Calculated properties

Task: estimate the RPBE//rev-vdW-DF2 result for CCO* → C2* + O* on Rh(211) precovered with 3.7 CHC/nm² (1.07 nm² surface supercell) (remark: the barrier may be too high, as the path starts above the reactants' lowest state; the layer rearranges into a higher form than its reference, and a lower one may exist).
Answer: E_a from the adsorbed reactant 2.91 eV, E_TS − E(separately adsorbed products) 1.43 eV and transition-state energy relative to that on the clean surface, both referenced to the gas phase 1.12 eV

Task: estimate the r²SCAN+rVV10//rev-vdW-DF2 result for the elementary step CH3C(CH2)CH3* + * → CH3C(CH2)CH2* + H* on Ni2Al3(10-11) with Al termination (remark: the same calculation in rev-vdW-DF2 missed its lab check).
Answer: E_a from the adsorbed reactant 1.25 eV and transition-state energy relative to the gas-phase reactant -0.30 eV

Task: estimate the rev-vdW-DF2 result for the surface reaction Hf(NH3)Br(ads) → Hf(HBr)(NH2)(ads) on HfN(100) with Hf/N termination (remark: this method missed its lab check; the path's real top is probably higher; only an estimate, as no saddle converged; a reactant or product has no intact minimum).
Answer: E_a from the adsorbed reactant 1.71 eV

Q: What does optB88-vdW//rev-vdW-DF2 give for SiH3Cl(a) → SiH2Cl(a) + H(a) on Si-terminated Mo3Si(110) predosed to a coverage of 17.7 F atoms/nm² (1.35 nm² surface supercell) (remark: the same calculation in rev-vdW-DF2 missed its lab check on clean surfaces' barriers; the surface itself rearranges; the layer rearranges into a higher form than its reference, and a lower one may exist)?
A: The E_a from the adsorbed reactant is 2.92 eV, the E_TS − E(separately adsorbed products) is 1.26 eV and the transition-state energy relative to the gas-phase reactant is 2.54 eV.